Calculated properties

Calculations on gaseous ReCl2⁺ (cation of: rhenium dichloride) with ωB97M-V//ωB97X-D3(BJ) yield a spin multiplicity of the lowest electronic state of 5.
Calculations on gaseous Rh(NH3)⁺ (cation of: amminerhodium) with ωB97M-V//ωB97X-D3(BJ) yield a spin multiplicity of the lowest electronic state of 3.
With ωB97M-V//PBE0-D3(BJ), we obtain for gaseous [Ir(CO)4]2 a ground-state spin multiplicity, M = 2S + 1 of 1.
Calculations on gaseous Mo(OH)4⁻ (anion of: tetrahydroxomolybdenum) with ωB97M-V//ωB97X-D3(BJ) (remark: a ground state's spin is unsure) yield a spin multiplicity of the lowest electronic state of 4.
With ωB97M-V//ωB97X-D3(BJ), we obtain for gaseous Zn(NHtBu)⁺ (cation of: (tert-butylamido)zinc) (remark: the ion is at best metastable) a spin multiplicity of the lowest electronic state of 1.
With ωB97M-V//ωB97X-D3(BJ), we obtain for gaseous TiCl2(NH2)⁺ (cation of: amidodichlorotitanium) a spin multiplicity of the lowest electronic state of 1.
Calculations on gaseous BCl(PH3) (name: chloro(phosphine)boron) with ωB97M-V//ωB97X-D3(BJ) (remark: a ground state's spin is unsure; the neutral has a lower form) yield a spin multiplicity of the lowest electronic state of 1.
Calculations on gaseous MoCl5(OMe2)⁻ (anion of: pentachloro(dimethyl ether)molybdenum) with ωB97M-V//ωB97X-D3(BJ) yield a spin multiplicity of the lowest electronic state of 3.
Calculations on gaseous Mn(CO) (name: carbonylmanganese) with ωB97M-V//ωB97X-D3(BJ) yield a spin multiplicity of the lowest electronic state of 6.
Calculations on gaseous VCl3(NMe2)⁺ (cation of: trichloro(dimethylamido)vanadium) with ωB97M-V//ωB97X-D3(BJ) yield a spin multiplicity of the lowest electronic state of 1.
Calculations on gaseous Co(tmeda)⁻ (in loosely held pieces, anion of: (tetramethylethylenediamine)cobalt) with ωB97M-V//ωB97X-D3(BJ) yield a spin multiplicity of the lowest electronic state of 3.
Calculations on gaseous BiI⁺ (cation of: bismuth monoiodide) with ωB97M-V//ωB97X-D3(BJ) yield a spin multiplicity of the lowest electronic state of 2.
With ωB97M-V//ωB97X-D3(BJ), we obtain for gaseous AsS (name: arsenic monosulfide) a spin multiplicity of the lowest electronic state of 2.
Calculations on gaseous CoCl(CO) (name: carbonylchlorocobalt) with ωB97M-V//ωB97X-D3(BJ) yield a spin multiplicity of the lowest electronic state of 3.
With ωB97M-V//ωB97X-D3(BJ), we obtain for gaseous InH2(PH3)⁻ (anion of: dihydrido(phosphine)indium) a spin multiplicity of the lowest electronic state of 1.
With ωB97M-V//ωB97X-D3(BJ), we obtain for gaseous Mg(iPr-amd)⁺ (cation of: (N,N'-diisopropylacetamidinato)magnesium) a spin multiplicity of the lowest electronic state of 1.
Calculations on gaseous Cd(NMe2) with ωB97M-V//PBE0-D3(BJ) yield a ground-state spin multiplicity, M = 2S + 1 of 2.
With ωB97M-V//ωB97X-D3(BJ), we obtain for gaseous Mo(O)MeCl⁻ (anion of: chloro(methyl)oxomolybdenum) a spin multiplicity of the lowest electronic state of 2.
With ωB97M-V//ωB97X-D3(BJ), we obtain for gaseous Ru(CO)4(N2)⁺ (cation of: tetracarbonyl(dinitrogen)ruthenium) a spin multiplicity of the lowest electronic state of 2.
Calculations on gaseous RuI(CO)3 (name: tricarbonyliodoruthenium) with ωB97M-V//ωB97X-D3(BJ) yield a spin multiplicity of the lowest electronic state of 2.
With ωB97M-V//PBE0-D3(BJ), we obtain for gaseous WI3 a ground-state spin multiplicity, M = 2S + 1 of 4.
With ωB97M-V//ωB97X-D3(BJ), we obtain for gaseous ZrF(NMe2)2⁻ (anion of: bis(dimethylamido)fluorozirconium) a spin multiplicity of the lowest electronic state of 1.
Calculations on gaseous MoCl(NMe2) (name: chloro(dimethylamido)molybdenum) with ωB97M-V//ωB97X-D3(BJ) yield a spin multiplicity of the lowest electronic state of 5.
With ωB97M-V//ωB97X-D3(BJ), we obtain for gaseous Ir(SiCl2F)F5 (remark: a species has a lower, rearranged form) a spin multiplicity M of the ground electronic state of 4.